Computed values

Compound & Space group & System & Method & Remark & Result \\
\hline
amorphous In-Ga-O with In:Ga = 3:1 & - & O atom (bonded to 1 In and 2 Ga at 1.81 to 2.20 Å), defect-free, melt-quenched sample 5 & r2SCAN meta-GGA & such values missed their lab check; a learned potential made the glass & ¹⁷O quadrupole coupling C_Q (eQV_zz/h) 5.48 MHz; ηQ 0.62 \\
glassy Na₂Si₂O₅ & - & one H2 molecule, at rest in the deepest energy well of a single cell, centered 2.57 Å from the closest atom of the undisturbed matrix, with a closest contact of 2.51 Å between H and Na & r2SCAN+rVV10 & a learned potential made the glass & highest harmonic vibrational wavenumber of the guest in the rigid glass 4280 cm-1; ω_harm of the guest (2nd highest mode, fixed host) 550 cm-1; 3rd highest harmonic normal-mode frequency of the gas species with the glass network fixed 390 cm-1; 4th highest harmonic normal-mode frequency of the gas species with the glass network fixed 230 cm-1; 5th highest harmonic normal-mode frequency of the gas species with the glass network fixed 170 cm-1; 6th highest harmonic normal-mode frequency of the gas species with the glass network fixed 130 cm-1 \\
single arsenic vacancy near the interface of fully strained In₀.₅Al₀.₅As on (001)-oriented In₀.₅Ga₀.₅As & - & 8.1 Å into In₀.₅Al₀.₅As from interface no. 2, site having 2 Al and 2 In atoms as bonding partners & r2SCAN meta-GGA & one site in one model; the same calculation in HSE06 missed its lab check & defect effective U parameter centered on charge state 0 -0.11 eV \\
gaseous HfF2(OH) & - & name: difluoro(hydroxo)hafnium & binary-encounter-Bethe (BEB) theory on G0W0 levels//ωB97X-D3(BJ) & not checked against measurements & total ionisation cross section σ_ion for 50 eV electrons 7.67 Å²; total ionisation cross section σ_ion for 70 eV electrons 8.53 Å²; total ionisation cross section σ_ion for 100 eV electrons 8.75 Å²; total ionisation cross section σ_ion for 200 eV electrons 7.58 Å²; total ionisation cross section σ_ion for 500 eV electrons 4.81 Å²; total ionisation cross section σ_ion for 1000 eV electrons 3.01 Å² \\
reaction Al(CH3)(Cp)* → Al(CH3)* + (Cp)* on Al-terminated NiAl(100) & - & - & harmonic transition-state theory on r2SCAN+rVV10//rev-vdW-DF2 & the same calculation in rev-vdW-DF2 missed its lab check on barriers; no saddle, as the path falls straight to the products & log10 of the reverse rate constant in s⁻¹ at 300 °C, per site at unit coverages 1.2 \\
Si₃N₄ capped with SiO₂ & - & added Sb atom (bonded to 3 N at 2.06 to 2.18 Å; 6.6 Å into the amorphous Si3N4 from the interface) at a Si dangling bond (backed by three N) with Sb in place of the Si (charge 0; 6.6 Å into the amorphous Si3N4 from the interface) in a stack & PBEsol ΔSCF on HSE06 geometries & atoms' shifts narrowly missed their lab check; one small model of the interface & Sb 3d binding energy relative to gas-phase SbH₃ (solid referenced to the valence band maximum of amorphous Si₃N₄, gas to the vacuum level) -6.74 eV \\
amorphous In-Ga-Zn oxide (In:Ga:Zn = 5:1:3) & - & O atom (bonded to 2 In and 2 Zn; 3.09 Å from the defect) at interstitial H (charge -1; as H on metal; nearest metals In at 1.8 Å, In at 1.9 Å, Zn at 2.7 Å, Zn at 3.4 Å and In at 3.4 Å) & HSE06 on r2SCAN geometries & such values missed their lab check; a learned potential made the glass; usually not the lowest form at this charge; includes a lasting rearrangement of the glass & ¹⁷O quadrupole coupling C_Q (eQV_zz/h) 2.98 MHz \\
initially bare Si(100), with buckled dimers (p(2×2)), after adsorbing 5.1 HBr per nm² & - & 1.18 nm² cell & HSE06//r2SCAN+rVV10 & a rebuilt layer, which a real surface needn't reach; r2SCAN+rVV10 missed its lab check on level shifts & vacuum-level shift ΔE_vac from the unmodified surface, with the slab-interior potential as reference 0.33 eV \\
glassy WO₃ & - & one H2 molecule & rev-vdW-DF2 on r2SCAN+rVV10 geometries & not checked against measurements; a learned potential made the glass; its cells are open ones, with large voids; in some cells a lower path may be missing, or a structure isn't fully relaxed, or the top is approximate, as no saddle converged & activation energy for diffusion, from the most stable site to the top of the easiest path through the glass (median of 3 cells) 0.04 eV \\
crystalline LaCl₃ & P63/m & etch reaction LaCl3(s) + 3 Hacnac(g) → La(acnac)3(g) + 3 HCl(g) (acnac = 4-iminopent-2-en-2-olate) & RPBE//r2SCAN+rVV10 & only r2SCAN+rVV10 has a lab check's verdict & overall energy of reaction per atom etched 2.37 eV \\
β-Si₃N₄(0001) surface with 6.0 NH₂/nm² and 6.0 NH/nm² & - & reaction N-H* + N-Ta(NMe2)4* → (N)2Ta(NMe2)3* + HNMe2 (later ligand exchange; following N-H* + Ta(NMe2)5 → N-Ta(NMe2)4* + HNMe2; the grafted Ta is bonded to one NH of the surface), simulation box cross-sectional area: 1.50 nm2 & RPBE//r2SCAN+rVV10 & not checked against measurements; may be largely strain & energy of the separated products relative to the initial state 0.01 eV; ΔE to the adsorbed products (before desorption) 0.51 eV; energy required to desorb the gaseous product -0.50 eV \\
aqueous Ga-O scission with H₃PO₄ as the etching species (Ga(OH)F(H₂O)-OGa(OH)₂(H₂O) cluster for Ga₂O₃) & - & 3 added explicit waters, c(etchant) = 1 mol/L, via initial addition of the new group to the metal & r2SCAN-D4/SMD//B3LYP-D4 & this method missed its lab check; the metal has fewer neighbors than in many solids, so may react far more easily than its film; the metal may hold too few waters; ωB97M-V's barriers on metals are below measured ones; forms with a further bridge, which can be much lower, were left out & overall free-energy barrier ΔG‡ (25 °C, largest climb from the reactants or any earlier minimum) 52.1 kJ mol⁻¹; log10 of the per-bond transition state theory rate in s⁻¹ at 25 °C in 1 M etchant 3.7 \\
Ru & #194 & suspended (101̄0)-oriented film, 1.17 nm in thickness,, 10-atomic-layer film, two Ru-terminated surfaces, each with a first interlayer distance of 0.78 Å as cleaved, 8.7 H adatoms per nm² in an ordered array on the upper one & PBEsol on rescaled r2SCAN geometries & this method missed its lab check on elements' work functions & WF (avg. of top and bottom faces) 5.08 eV \\
bare Co(0001) & - & C atom (bonded to H and 2 C, and to 3 Co of the surface; one of 2 alike) of intact adsorbed Mo(C6H6)2, coverage 1.19 per nm² & r2SCAN+rVV10 & partly dissociated, with a bond stretched by over 18% & length of the C–H bond 1.10 Å; shortest C–C bond length 1.45 Å; maximum bond distance r_max(C–C) 1.46 Å; d_min(C_ads–Co_surf) 2.28 Å; longest adsorbate–surface C–Co bond 2.32 Å; height relative to the topmost heavy atom of the surface before adsorption 1.9 Å \\
SiF₃-NHSi(OH)₃ + H₃PO₄ reaction in water (Si–N bond breaking, silicon nitride cluster model) & - & 3 added explicit waters, c(etchant) = 1 mol/L, along the associative path & r2SCAN-D4/SMD//B3LYP-D4 & this method missed its lab check & ΔG_TS4 relative to the sum of the isolated reactants (H transfer, T = 25 °C) -32.4 kJ mol⁻¹; free energy of the adduct INT4 relative to the isolated reactants at 25 °C -31.1 kJ mol⁻¹; ΔG(TS5, Si-N breaking) at 25 °C relative to separated reactants -4.8 kJ mol⁻¹; product-complex free energy at 25 °C, referenced to the free reactants -51.6 kJ mol⁻¹ \\
pristine C54 TiSi₂(001) & - & surface Ti atom (bonded to 8 Si, and to Br of the adsorbate; 0.1 Å above the adsorbate-free surface's top heavy atom; one of 2 alike) beside reacted Br2 (split into 2 × Br (on Ti)), θ = 0.64 nm⁻² & r2SCAN+rVV10 & the thin slab distorts; the surface is metastable, as it has a lower form; other products may be lower & smallest bonded Ti–Si distance 2.63 Å; maximum Ti–Si bond length 2.89 Å; Ti–Br(ads) bond length 2.42 Å \\
bare InN(101̄0) & - & reaction Al(CH3)3(g) → Al(CH3)2* + CH3* (dissociative adsorption; Al(CH3)2 goes to the N atom and CH3 to the In atom) at two top atoms that face each other across a trough (bare In and bare N), slab model with a 1.61 nm² lateral cell & rev-vdW-DF2//r2SCAN+rVV10 & not checked against measurements & adsorption energy of the reactant before it reacts (negative values mean binding) -2.14 eV; energy change on going from the separated reactants to the product -2.19 eV \\
O-vacancy defect near the interface between HfSiO₄ and Si(001) & - & within the amorphous HfSiO₄ layer, 4.0 Å from its boundary with the upper (001) face of Si (interface 1), 2 Hf and 1 Si in the site's first coordination shell & r2SCAN meta-GGA & one site in one model; includes a wider rearrangement of the stack; a nearby site is lower; a lower state of another sort isn't counted; the defect moves or rebonds away from this site; not converged with the cell's size; a lower structure may be missing; the same calculation in HSE06 missed its lab check & trap energy ET − EV for the +2/+1 transition, referenced to the Si valence band 0.28 eV \\
glassy InGaZnO₄ & - & reaction Zn-O + HBr → Zn-Br + H-O of one molecule with one Zn-O bond, Zn–O scission at a site chosen as representative, 2.01 Å bond, target Zn bound to 4 O, leaving-group O shared by 2 Zn and 2 In at 107°, 118° and 127° to the cleaved bond & r2SCAN+rVV10 & a learned potential made the glass; other bonds change too; the molecule falls apart with no barrier & zero-point energy correction to the reaction energy (relative to the free gas and the empty glass) 0.17 eV \\
aqueous acid–base equilibrium [Zr(C₃H₂O₄)₂(H₂O)₄] ⇌ [Zr(C₃H₂O₄)₂(OH)(H₂O)₂]⁻ + H⁺ + H₂O & - & ligand, in any protonation state: malonate & ωB97M-V/C-PCM//B3LYP-D4 with no outer waters and a literature proton hydration energy & the same calculation in ωB97M-V/SMD missed its lab check & pKa value at 25 °C -5.2 \\
gas-phase dissociation SnCl2(OEt) → SnCl(OEt) + Cl & - & - & CCSD(T)//ωB97X-D3(BJ) & not checked against measurements & bond dissociation energy at 0 K 1.72 eV \\
bare GaAs (110) substrate & - & Cl atom (bonded to Ga of the surface) of reacted Cl2 (split into Cl (on As) and Cl (on Ga)), θ = 0.74 nm⁻² & r2SCAN on r2SCAN+rVV10 geometries & other products may be lower & Bader charge on Cl in the ground state -0.61 e; final-state partial charge on Cl from Bader analysis, including the charge of the core hole 0.07 e; number of electrons gained by the adsorbate on core-hole formation from Bader analysis, which overestimates the charge transfer 0.30 \\
amorphous In-Zn oxide (In:Zn = 1:1) & - & O atom (neighbours Zn at 1.88 Å (which has 4 O), In at 2.03 Å (5 O), In at 2.16 Å (5 O); 3.18 Å from the defect) at an O vacancy with one H 3.4 Å away (charge -1; as H on metal; the missing O was bonded to 3 In and 1 Zn; the metals nearest to the vacant site are Zn at 1.6 Å, In at 1.9 Å, In at 1.9 Å, In at 2.8 Å and In at 3.4 Å) & LAK on r2SCAN geometries & such values missed their lab check; a learned potential made the glass; it may ionize in a larger cell; metals trap two of the electrons, and in HSE06 such forms are almost never as stable as charge +1 & ¹⁷O quadrupole coupling C_Q (eQV_zz/h) 4.41 MHz; ηQ 0.42 \\
HfSiO₄ & #141 & aluminum substituting for silicon neighboring a silicon-on-hafnium antisite (Al_Si–Si_Hf), charge 0, spin 1/2, about C1 symmetry, nucleus: Al with 4 O at 1.73 to 1.87 Å, part of the defect, 1.87 Å from the atom with the most spin & DD-PBE0 on HSE06 geometries & a lower, rearranged state exists; the isotropic part lacks core polarization & ²⁷Al isotropic hyperfine coupling constant -12.6 MHz; b(²⁷Al) = (A∥ − A_iso)/2 0.82 MHz \\